Computed values

the gas-phase silylation Nb(CH3O)5 + Si2H6 → Nb(CH3O)4(SiH3) + SiH3OCH3 | ωB97X-D3(BJ) | Δ<sub>r</sub>S(298 K, 1 bar): 16.2 J/(mol K)
gas-phase protolysis Ni(EtCp)2 + HCl → Ni(EtCp)Cl + EtCpH, EtCpH: 1-ethylcyclopentadiene | ωB97X-D3(BJ) | Δ<sub>r</sub>S(298 K, 1 bar): 53.0 J/(mol K) | ZPE contribution to the enthalpy of reaction: 10.3 kJ/mol
ligand exchange Sn(N(CH<sub>3</sub>)<sub>2</sub>)4 + SiH<sub>2</sub>Cl<sub>2</sub> → Sn(N(CH<sub>3</sub>)<sub>2</sub>)3Cl + SiH<sub>2</sub>ClN(CH<sub>3</sub>)<sub>2</sub> in the gas phase | ωB97X-D3(BJ) | Δ<sub>r</sub>S(298 K, 1 bar): 17.1 J/(mol K) | ZPE contribution to the enthalpy of reaction: 3.6 kJ/mol
gas-phase conversion of SiCl<sub>4</sub> to SiCl<sub>3</sub>SCH<sub>3</sub> via protonolysis by CH<sub>3</sub>SH with release of HCl | ωB97X-D3(BJ) | Δ<sub>r</sub>S(298 K, 1 bar): -2.6 J/(mol K) | ZPE contribution to the enthalpy of reaction: -3.5 kJ/mol
the gas-phase reaction Ni(PF3)4 → Ni(PF3)3 + PF3 | PBE0-D3(BJ) (remark: this method missed its lab check) | ΔS<sub>rxn</sub> at 298 K and 1 bar: 200 J/(mol K)
gas-phase reaction [Sc(SiH3)3]2 → 2 Sc(SiH3)3 | PBE0-D3(BJ) (remark: not checked against measurements) | ΔS<sub>rxn</sub> at 298 K and 1 bar: 262 J/(mol K)
gas-phase protolysis ScCp2Cl + HCl → ScCpCl2 + CpH | ωB97X-D3(BJ) | Δ<sub>r</sub>S(298 K, 1 bar): 44.9 J/(mol K) | ZPE contribution to the enthalpy of reaction: 6.7 kJ/mol
vapor-phase conversion of SnCl<sub>4</sub> and BBr<sub>3</sub> into SnBrCl<sub>3</sub> and BBr<sub>2</sub>Cl by exchange of ligands | ωB97X-D3(BJ) | Δ<sub>r</sub>S(298 K, 1 bar): 19.0 J/(mol K) | ZPE contribution to the enthalpy of reaction: 0.4 kJ/mol
gas-phase protonolysis of (EtCp)Rh(CO)2 by CH<sub>3</sub>SH, giving Rh(CH<sub>3</sub>S)(CO)<sub>2</sub> and EtCpH, EtCpH: 1-ethylcyclopentadiene | ωB97X-D3(BJ) | Δ<sub>r</sub>S(298 K, 1 bar): 9.7 J/(mol K) | ZPE contribution to the enthalpy of reaction: 3.1 kJ/mol
the gas-phase protolysis Al(CH3)3 + CH3SH → Al(CH3S)(CH3)2 + CH4 | ωB97X-D3(BJ) | Δ<sub>r</sub>S(298 K, 1 bar): -22.4 J/(mol K) | ZPE contribution to the enthalpy of reaction: 8.2 kJ/mol
gas-phase reaction HfCl4 + Si(OH)(OSiH3)3 → Hf(OH)Cl3 + SiCl(OSiH3)3, second reactant: a molecular model of a lone silanol; surface modeled: silica | ωB97X-D3(BJ) | Δ<sub>r</sub>S(298 K, 1 bar): 10.5 J/(mol K)
gas-phase protolysis Ru(C2H5)Cp(CO)2 + CH3SH → Ru(CH3S)Cp(CO)2 + C2H6 | ωB97X-D3(BJ) | Δ<sub>r</sub>S(298 K, 1 bar): -14.3 J/(mol K) | ZPE contribution to the enthalpy of reaction: 5.4 kJ/mol